When SnGeSi6O16 in C2 (biaxially strained by -2% in the (010) plane) is calculated with DFT-PBEsol, the unit cell dimension a is 15.55 Å, the b-axis length is 7.157 Å, the lattice constant c is 7.015 Å, the ρ is 2.929 g/cm3, the mean nearest-neighbor separation is 1.652 Å and the minimum distance from O to its nearest neighbors is 1.629 Å.
When HfNi2Si2 in I4/mmm is calculated with DFT-PBEsol, the unit cell dimension a is 3.711 Å, the lattice constant c is 9.604 Å, the ρ is 8.840 g/cm3, the mean nearest-neighbor separation is 2.365 Å, the minimum distance from Ni to its nearest neighbors is 2.240 Å and the largest Ni–ligand distance in the first coordination shell is 2.240 Å.
We ran DFT-r2SCAN on YScAlN3 in Imm2 (+3.6% uniaxial strain along [001]) and found that its unit cell dimension a is 3.146 Å, its b-axis length is 4.598 Å, its lattice constant c is 9.842 Å, its ρ is 4.732 g/cm3, its mean nearest-neighbor separation is 2.176 Å and its minimum distance from Y to its nearest neighbors is 2.301 Å.
We ran DFT-PBEsol on MoB2 in P6_3/mmc (biaxially strained by +4.5% in the (11-20) plane) and found that its unit cell dimension a is 2.988 Å, its lattice constant c is 8.043 Å, its ρ is 6.500 g/cm3, its mean nearest-neighbor separation is 1.984 Å, its minimum distance from Mo to its nearest neighbors is 2.334 Å and its largest Mo–ligand distance in the first coordination shell is 2.408 Å. Experimentally, unstrained MoB2 (phase not stated) has a density of 7.78 g/cm³ (X-ray density from lattice constants).
When Mo2SeTe3 in P3m1 (biaxially strained by +0.5% in the (0001) plane) is calculated with rev-vdW-DF2, the unit cell dimension a is 3.496 Å, the lattice constant c is 13.86 Å, the ρ is 7.399 g/cm3, the mean nearest-neighbor separation is 2.672 Å, the minimum distance from Te to its nearest neighbors is 2.721 Å and the largest Te–ligand distance in the first coordination shell is 2.733 Å.
When Ag5CuIn2 in Pmm2 is calculated with DFT-PBE, the unit cell dimension a is 4.765 Å, the b-axis length is 5.928 Å, the lattice constant c is 5.170 Å, the ρ is 9.466 g/cm3, the mean nearest-neighbor separation is 2.911 Å and the minimum distance from Ag to its nearest neighbors is 2.891 Å.
When Ir5Co3Al8 in Amm2 (biaxially strained by +1% in the (100) plane) is calculated with DFT (LDA), the unit cell dimension a is 2.902 Å, the b-axis length is 5.900 Å, the lattice constant c is 23.46 Å, the ρ is 11.19 g/cm3, the mean nearest-neighbor separation is 2.506 Å and the minimum distance from Co to its nearest neighbors is 2.446 Å.
When Hf2SnSiO8 in P-1 (biaxially strained by +0.5% in the (010) plane) is calculated with DFT-PBEsol, the unit cell dimension a is 4.715 Å, the b-axis length is 5.497 Å, the lattice constant c is 5.569 Å, the ρ is 7.842 g/cm3, the mean nearest-neighbor separation is 1.911 Å and the minimum distance from O to its nearest neighbors is 1.811 Å.